Computed values

compound, system, theory, remark, (+2/+1) charge transition level above the a-Al2O3 VBM [eV]
missing O atom near the interface of amorphous Al2O3 with amorphous SiO2, "4.5 Å into the amorphous SiO2 from interface 2, at a site bonded to 2 Si", TASK, one site in one model; a metastable level in HSE06; not converged with the cell's size; the same calculation in HSE06 missed its lab check, 2.19